Computed values

Calculations on the gas-phase dissociation SOCl → SO + Cl with ωB97M-V//ωB97X-D3(BJ) (remark: not checked against measurements) yield an energy required to break the bond at T = 0 K of 2.38 eV.
Calculations on the gas-phase dissociation CF3CH2CHF2 → CHF2CH2CF2 + F (parent molecule: 1,1,1,3,3-pentafluoropropane) with B2GP-PLYP-D3(BJ)//ωB97X-D3(BJ) (remark: not checked against measurements) yield an energy required to break the bond at T = 0 K of 5.27 eV.
With B2GP-PLYP-D3(BJ)//ωB97X-D3(BJ), we obtain for the gas-phase dissociation Si(CF3)Cl → SiCl + CF3 (remark: not checked against measurements) an energy required to break the bond at T = 0 K of 2.84 eV.
Calculations on the gas-phase dissociation PCl2(NEt2) → PCl2 + NEt2 with ωB97M-V//ωB97X-D3(BJ) (remark: not checked against measurements) yield an energy required to break the bond at T = 0 K of 3.12 eV.
Calculations on WO2(OH)(g) dissociating to WO2(g) and OH(g) with B2GP-PLYP-D3(BJ)//ωB97X-D3(BJ) (remark: not checked against measurements) yield an energy required to break the bond at T = 0 K of 5.33 eV.
With PBE0-D3(BJ)//ωB97X-D3(BJ), we obtain for Mo(CO)2(NH3)(g) dissociating to Mo(CO)(NH3)(g) and CO(g) (remark: not checked against measurements; a ground state's spin is unsure) an energy required to break the bond at T = 0 K of 1.94 eV.
With r2SCAN-D4//ωB97X-D3(BJ), we obtain for the gas-phase dissociation Cu(NH2)2 → Cu(NH2) + NH2 (remark: not checked against measurements; the double hybrid and the other functionals disagree) an energy required to break the bond at T = 0 K of 3.12 eV.
Calculations on ZrF(OH)2(g) dissociating to ZrF(OH)(g) and OH(g) with CCSD(T)//ωB97X-D3(BJ) (remark: not checked against measurements; a ground state's spin is unsure) yield an energy required to break the bond at T = 0 K of 5.80 eV.
With CCSD(T)//ωB97X-D3(BJ), we obtain for the gas-phase dissociation PbOCl2 → PbCl2 + O (remark: not checked against measurements) an energy required to break the bond at T = 0 K of 1.00 eV.
Calculations on the gas-phase dissociation Mo(NtBu)2(NMe2)2 → Mo(NtBu)(NMe2)2 + NtBu with r2SCAN-D4//ωB97X-D3(BJ) (remark: not checked against measurements; a ground state's spin is unsure) yield an energy required to break the bond at T = 0 K of 4.96 eV.
With r2SCAN-D4//ωB97X-D3(BJ), we obtain for the gas-phase dissociation B(SiCl3)Cl2 → BCl2 + SiCl3 (remark: not checked against measurements) an energy required to break the bond at T = 0 K of 3.40 eV.
With ωB97M-V//ωB97X-D3(BJ), we obtain for the gas-phase dissociation TiCpCl → TiCp + Cl (remark: not checked against measurements; a ground state's spin is unsure) an energy required to break the bond at T = 0 K of 5.54 eV.
With r2SCAN-D4//ωB97X-D3(BJ), we obtain for the gas-phase dissociation GeCl → Ge + Cl (remark: not checked against measurements; an atom's spin-orbit lowering may be too small) an energy required to break the bond at T = 0 K of 4.17 eV.
Calculations on the gas-phase dissociation OsCl → Os + Cl with B2GP-PLYP-D3(BJ)//ωB97X-D3(BJ) (remark: not checked against measurements; includes a large, rough spin-orbit shift) yield an energy required to break the bond at T = 0 K of 3.53 eV.
Calculations on the gas-phase dissociation SnMeBr2 → SnMeBr + Br with CCSD(T)//ωB97X-D3(BJ) (remark: not checked against measurements) yield an energy required to break the bond at T = 0 K of 1.93 eV.
With r2SCAN-D4//ωB97X-D3(BJ), we obtain for the gas-phase dissociation CH3C≡CH → C2H + CH3 (parent molecule: propyne) (remark: not checked against measurements) an energy required to break the bond at T = 0 K of 5.19 eV.
With ωB97M-V//ωB97X-D3(BJ), we obtain for the gas-phase dissociation InCl2(NEt2) → InCl(NEt2) + Cl (remark: not checked against measurements) an energy required to break the bond at T = 0 K of 3.72 eV.
With r2SCAN-D4//ωB97X-D3(BJ), we obtain for the gas-phase dissociation [AlMe2(OiPr)]2 → AlMe2(OiPr) + AlMe2(OiPr) (remark: not checked against measurements) an energy required to break the bond at T = 0 K of 2.61 eV.
With B2GP-PLYP-D3(BJ)//ωB97X-D3(BJ), we obtain for the vapor-phase elimination of atomic Cl from AlCl(SH) to give Al(SH) (remark: not checked against measurements) an energy required to break the bond at T = 0 K of 3.30 eV.
Calculations on the gas-phase dissociation SnCl3(NCO) → SnCl2(NCO) + Cl with PBE0-D3(BJ)//ωB97X-D3(BJ) (remark: not checked against measurements) yield an energy required to break the bond at T = 0 K of 3.51 eV.
With ωB97M-V//ωB97X-D3(BJ), we obtain for the vapor-phase elimination of atomic O from POF to give PF (remark: not checked against measurements) an energy required to break the bond at T = 0 K of 7.15 eV.
With CCSD(T)//ωB97X-D3(BJ), we obtain for the gas-phase dissociation MgH(tBu) → Mg(tBu) + H (remark: not checked against measurements) an energy required to break the bond at T = 0 K of 2.87 eV.
Calculations on the gas-phase dissociation Hf(MeCp) → Hf + MeCp with r2SCAN-D4//ωB97X-D3(BJ) (remark: not checked against measurements; an atom's spin-orbit lowering may be too small) yield an energy required to break the bond at T = 0 K of 4.19 eV.
Calculations on the gas-phase dissociation MoCp2(OMe)2 → MoCp(OMe)2 + Cp with PBE0-D3(BJ)//ωB97X-D3(BJ) (remark: not checked against measurements) yield an energy required to break the bond at T = 0 K of 2.26 eV.